amorphous Ta$_{0.52}$La$_{0.48}$O$_{2.02}$ | r²SCAN+rVV10 (remark: a learned potential made the glass) | mass density: 7.339 g/cm^3 | elastic modulus: 86.980 GPa | average number of nearest neighbors per cation: 6.662 | average bond distance: 2.269 Å | formation energy relative to the pure elements: -3.437 eV per atom
amorphous In37Hf25Ga20Zn18 oxide | r²SCAN+rVV10 (remark: a learned potential made the glass) | mass density: 7.09 g/cm^3
amorphous Ga72In15Sn13 oxide | r²SCAN+rVV10 (remark: a learned potential made the glass) | mass density: 5.779 g/cm^3 | elastic modulus: 121.777 GPa | average number of nearest neighbors per cation: 5.004 | average bond distance: 1.971 Å | formation energy relative to the pure elements: -1.938 eV per atom
amorphous Zr$_{0.75}$Al$_{0.13}$Ti$_{0.12}$O$_{1.935}$ | r²SCAN+rVV10 (remark: a learned potential made the glass) | mass density: 5.038 g/cm^3 | elastic modulus: 133.167 GPa | average number of nearest neighbors per cation: 6.144 | average bond distance: 2.075 Å | formation energy relative to the pure elements: -3.561 eV per atom
amorphous Si$_{0.55}$Li$_{0.33}$Y$_{0.12}$O$_{1.445}$ | r²SCAN+rVV10 (remark: a learned potential made the glass) | mass density: 2.76 g/cm^3
amorphous Ti$_{0.57}$La$_{0.28}$Bi$_{0.09}$Pb$_{0.06}$O$_{1.755}$ | r²SCAN+rVV10 (remark: a learned potential made the glass) | mass density: 5.515 g/cm^3 | elastic modulus: 85.291 GPa | average number of nearest neighbors per cation: 6.086 | average bond distance: 2.207 Å | formation energy relative to the pure elements: -3.235 eV per atom
amorphous Zr$_{0.36}$Ta$_{0.3}$Ge$_{0.22}$Te$_{0.12}$O$_{2.15}$ | r²SCAN+rVV10 (remark: a learned potential made the glass) | mass density: 5.88 g/cm^3
amorphous SiTaO$_x$N$_y$ (Si:Ta = 63:37, O:N = 88:12) | a learned potential | mass density: 4.150 g/cm^3 | number of atoms per unit volume: 65.315 atoms/nm³ | coordination number averaged over all cations: 4.406
amorphous SiO$_2$–Na$_2$O (67.5 mol% SiO$_2$, 32.5 mol% Na$_2$O) | r²SCAN+rVV10 (remark: a learned potential made the glass) | mass density: 2.33 g/cm^3
amorphous Al$_{0.86}$Hf$_{0.14}$O$_{1.57}$ | r²SCAN+rVV10 (remark: a learned potential made the glass) | mass density: 4.35 g/cm^3
amorphous Zn$_{0.76}$In$_{0.24}$O$_{1.12}$ | r²SCAN+rVV10 (remark: a learned potential made the glass) | mass density: 6.05 g/cm^3
amorphous Al$_{0.38}$Zr$_{0.24}$Ta$_{0.21}$Nb$_{0.17}$O$_2$ | r²SCAN+rVV10 (remark: a learned potential made the glass) | mass density: 5.38 g/cm^3